{"compound": "CaCdCl4", "space_group": "C2/m, No. 12", "method": "PBE+D3", "enthalpy of formation [eV per atom]": -1.87}
{"compound": "TaS2", "system": "sheet", "method": "LDA", "remark": "doubtful: it includes the strain energy of another functional's geometry", "enthalpy of formation [eV per atom]": -1.18}
{"compound": "CdHgSTe", "space_group": "Pmm2, No. 25", "method": "PET-OMat-S (machine-learned potential)", "enthalpy of formation [eV per atom]": -0.32}
{"compound": "CsRbCa2Y2Te6", "space_group": "Amm2, No. 38", "system": "superlattice, 1/1 stacking", "method": "MACE-MPA-0 (machine-learned potential)", "enthalpy of formation [eV per atom]": -1.35}
{"compound": "NiPd", "space_group": "P-3m1, No. 164", "system": "superlattice, 2/2 stacking", "method": "PBE", "enthalpy of formation [eV per atom]": 0.08}
{"compound": "Ti2AgCu", "space_group": "P4mm, No. 99", "method": "r²SCAN+D3(BJ)", "enthalpy of formation [eV per atom]": -0.08}
{"compound": "Pb4MnFeSe4Te2", "space_group": "P3m1, No. 156", "system": "superlattice, 1/1 stacking", "method": "WC", "remark": "doubtful: it includes the strain energy of another functional's geometry", "enthalpy of formation [eV per atom]": -0.29}
{"compound": "TaTiRu2Rh2Co2", "space_group": "Pmmm, No. 47", "system": "superlattice, 2/2 stacking", "method": "rSCAN", "remark": "doubtful: it includes the strain energy of another functional's geometry", "enthalpy of formation [eV per atom]": -0.29}
{"compound": "Sn2Pb2Se2TeS", "space_group": "P4/mmm, No. 123", "system": "superlattice, 2/2 stacking", "method": "PBE", "enthalpy of formation [eV per atom]": -0.42}
{"compound": "YScAlInN4", "space_group": "Cm, No. 8", "system": "superlattice, 1/1 stacking", "method": "PBE", "enthalpy of formation [eV per atom]": -0.99}
{"compound": "BaSrZrSnO6", "space_group": "Pmmm, No. 47", "system": "superlattice, 1/1 stacking", "method": "MACE-MPA-0+D3(BJ) (machine-learned potential)", "enthalpy of formation [eV per atom]": -2.96}
{"compound": "Ir4Pd3Au3", "space_group": "Pmmm", "system": "1 + 1 superlattice", "method": "MACE-MPA-0 (machine-learned potential)", "enthalpy of formation [eV per atom]": 0.30}
{"compound": "Ge4S3Se4Te", "space_group": "P3m1, No. 156", "method": "r²SCAN+D3(BJ)", "enthalpy of formation [eV per atom]": -0.17}
{"compound": "MoWSi2C4", "space_group": "P3m1, No. 156", "system": "superlattice, 1/1 stacking", "method": "LAK", "remark": "doubtful: it includes the strain energy of another functional's geometry", "enthalpy of formation [eV per atom]": 0.31}
{"compound": "Sc2ZrAs2SeS", "space_group": "Pmmm, No. 47", "system": "superlattice, 1/1 stacking", "method": "PBE", "enthalpy of formation [eV per atom]": -1.31}
{"compound": "MgAu3", "space_group": "P63/mmc, No. 194", "method": "PBE", "enthalpy of formation [eV per atom]": -0.40}